First-principles data

r2SCAN+rVV10//rev-vdW-DF2 run on surface reaction BH2N(C(CH3)(NCH3))(CH3)(ads) → BHN(C(CH3)(NCH3))(CH3)(ads) + H(ads) on Cu(111) (remark: the same calculation in rev-vdW-DF2 missed its lab check) finished: activation barrier from the adsorbed reactant = 0.71 eV, energy of the transition state relative to the gas-phase reactant = -1.02 eV
RPBE//rev-vdW-DF2 run on surface reaction cyclo[C(CHCH3)CHCHCHCHCH](ads) → cyclo[C(CHCH2)CHCHCHCHCH](ads) + H(ads) on Ru(10-11) finished: activation barrier from the adsorbed reactant = 0.54 eV
optB88-vdW//rev-vdW-DF2 run on reaction SiCl3* → SiCl2* + Cl* on Si-terminated ZrSi2(021) (axes c < a < b) (remark: the same calculation in rev-vdW-DF2 missed its lab check; the barrier may be too low, as DFT didn't follow the whole path) finished: activation barrier from the adsorbed reactant = 0.37 eV
rev-vdW-DF2 run on elementary step BO* → B* + O* on the Ru/Si-terminated (110) surface of RuSi in the CsCl structure (remark: this method missed its lab check; the surface itself rearranges) finished: activation barrier from the adsorbed reactant = 2.29 eV
RPBE//rev-vdW-DF2 run on surface reaction Al(C2H5)Cl_ads → Al(C2H5)_ads + Cl_ads on RhAl(110), Al/Rh termination finished: activation barrier from the adsorbed reactant = 0.12 eV
RPBE//rev-vdW-DF2 run on the reaction Co(Cp)* → Co* + (Cp)* on Si-terminated CoSi2(111) finished: activation barrier from the adsorbed reactant = 1.48 eV
r2SCAN+rVV10//rev-vdW-DF2 run on the reaction Rh(cyclo[CH2CHCHCHCHCH])(EtCp)* → Rh(EtCp)* + cyclo[CH2CHCHCHCHCH]* on Rh(111) (remark: the same calculation in rev-vdW-DF2 missed its lab check; an earlier saddle may be higher; the slab's lower magnetic state isn't used) finished: activation barrier from the adsorbed reactant = 0.67 eV
RPBE//rev-vdW-DF2 run on the reaction Mo((CH3)3CN)(NH)* → Mo((CH3)3CN)N* + H* on Mo/N-terminated β-Mo2N(001) (remark: the program warned about an electronic state) finished: activation barrier from the adsorbed reactant = 1.49 eV
rev-vdW-DF2 run on CCCC* → CCC* + C* on Si-terminated IrSi(011) (b < a < c setting) (remark: this method missed its lab check; the barrier may be too low, as DFT didn't follow the whole path) finished: activation barrier from the adsorbed reactant = 1.71 eV
RPBE//rev-vdW-DF2 run on the reaction SiCl3N(CH3)2* → N(CH3)2* + SiCl3* on Si-terminated hexagonal MoSi2(10-11) (remark: the reactant is unbound in this method, so this means little) finished: activation barrier from the adsorbed reactant = 1.60 eV
rev-vdW-DF2 run on SiHN(CH3)2* fragmentation step giving N(CH3)2* + SiH* on an Mo(321) slab (remark: this method missed its lab check; further bonds break past the saddle) finished: activation barrier from the adsorbed reactant = 0.26 eV
r2SCAN+rVV10//rev-vdW-DF2 run on the reaction CH3CH2CH2* → CH3CH2CH* + H* on Pt(111) (remark: the same calculation in rev-vdW-DF2 missed its lab check) finished: activation barrier from the adsorbed reactant = 0.60 eV
r2SCAN+rVV10//rev-vdW-DF2 run on surface reaction CHNC(CH3)NCH_ads → CHNC(CH3)NC_ads + H_ads on CoAl(110), Al/Co termination (remark: the same calculation in rev-vdW-DF2 missed its lab check; the slab's lower magnetic state isn't used) finished: activation barrier from the adsorbed reactant = 0.39 eV
r2SCAN+rVV10//rev-vdW-DF2 run on the reaction CHCHCH* → CHCHC* + H* on Hf/N-terminated HfN(100) (remark: the same calculation in rev-vdW-DF2 missed its lab check; the program warned about an electronic state; a much lower path may exist) finished: activation barrier from the adsorbed reactant = 1.68 eV
rev-vdW-DF2 run on reaction CO* → C* + O* on Sc/Si-terminated ScSi(010) (axes c < a < b) (remark: this method missed its lab check; the program warned about an electronic state) finished: activation barrier from the adsorbed reactant = 0.64 eV, energy of the transition state relative to the gas-phase reactant = -1.03 eV
optB88-vdW//rev-vdW-DF2 run on surface reaction CH2CHCHCCCH2_ads → CH2CCCHCHCH_ads + H_ads on IrAl(110), Al/Ir termination (remark: the same calculation in rev-vdW-DF2 missed its lab check) finished: activation barrier from the adsorbed reactant = 0.76 eV, energy of the transition state relative to the gas-phase reactant = -2.33 eV
r2SCAN+rVV10//rev-vdW-DF2 run on the reaction Ta(N(CH3)2)5(NH2)* → Ta(N(CH3)2)5* + NH2* on N-terminated ε-TaN(10-11) (remark: the same calculation in rev-vdW-DF2 missed its lab check) finished: activation barrier from the adsorbed reactant = 0.79 eV
optB88-vdW//rev-vdW-DF2 run on the reaction Ti(CH3CH(CH3)O)* → Ti* + CH3CH(CH3)O* on Al-terminated Al3Ti(110) (remark: the same calculation in rev-vdW-DF2 missed its lab check; the program warned about an electronic state) finished: activation barrier from the adsorbed reactant = 0.93 eV
optB88-vdW//rev-vdW-DF2 run on reaction Al(hfac)(CH3)* → Al(hfac)* + CH3* on Al-terminated θ-CuAl2(001), hfac: hexafluoroacetylacetonate (remark: the same calculation in rev-vdW-DF2 missed its lab check) finished: activation barrier from the adsorbed reactant = 1.66 eV
rev-vdW-DF2 run on cyclo[C(CH2CH3)(SiI2)CHCHCHCH](ad) → C2H5C5H4(ad) + SiI2(ad) on NiSi2(111) (Si-terminated) (remark: this method missed its lab check; a reactant or product has no intact minimum) finished: activation barrier from the adsorbed reactant = 0.87 eV
RPBE//rev-vdW-DF2 run on reaction Al(Me-amd)(CH3)2* → Al(CH3)2* + Me-amd* on Ni(111), Me-amd: N,N'-dimethylacetamidinate (remark: the reactant is unbound in this method, so this means little) finished: activation barrier from the adsorbed reactant = 0.45 eV
r2SCAN+rVV10//rev-vdW-DF2 run on reaction Al(CH3)* → Al* + CH3* on Al-terminated RuAl(100) (remark: the same calculation in rev-vdW-DF2 missed its lab check) finished: activation barrier from the adsorbed reactant = 0.40 eV
r2SCAN+rVV10//rev-vdW-DF2 run on CH3N(CH)CHCN(CH2)CH3(ads) → CH3N(C)CHCN(CH2)CH3(ads) + H(ads) on the Co(0001) surface (remark: the same calculation in rev-vdW-DF2 missed its lab check; its magnetic state may differ from rev-vdW-DF2's) finished: activation barrier from the adsorbed reactant = 0.75 eV
RPBE//rev-vdW-DF2 run on surface reaction CH3CH2CH2N(CH3)CH3_ads → CH3CHCH2N(CH3)CH3_ads + H_ads on NiSi(111), Ni/Si termination finished: activation barrier from the adsorbed reactant = 1.49 eV, energy of the transition state relative to the gas-phase reactant = 1.28 eV